| crystal | system | method | remark | result |
|---|---|---|---|---|
| amorphous InGaZnO4 of low density (5.53 g/cm³) | In atom (bonded to 5 O; 3.40 Å from the defect) at an O vacancy holding one H (charge +1; as H on metal; the missing O was bonded to 3 In and 1 Ga; nearest metals Ga at 1.9 Å, In at 2.3 Å, In at 2.4 Å, In at 2.5 Å and In at 3.0 Å) | DFT (r2SCAN) | such values missed their lab check, which had only other elements; a learned potential made the glass | ¹¹⁵In C_Q -282 MHz; asymmetry parameter of the nuclear quadrupole interaction 0.89 |
| SiO₂(0001) (α-quartz, 9.7 geminal SiOH/nm²) | etch step (*O)2SiF2 + CF2(g) → (*O)SiF2-CF2-*O (CF2 inserting into the Si-O back bond), 1.44 nm² cell | HSE06-D3(BJ)//r2SCAN+rVV10 with a ωB97M-V cluster correction | not checked against measurements | energy of adsorption before reaction (negative = favourable) -0.44 eV; product energy relative to the separated reactants -0.06 eV |
| Cl-covered monoclinic HfO₂(-111), 9.2 Cl atoms/nm² | reaction Hf(CH3)3* + Cl* → Hf vacancy + HfCl(CH3)3(g) at a top Hf atom (originally bonded to 4 O and 3 Cl), 1.31 nm² cell | ωB97M-V//r2SCAN+rVV10 | not checked against measurements; includes the strain of a crowded layer; may include a rearrangement of the surface | desorption energy (E_des) of the etch product 1.77 eV |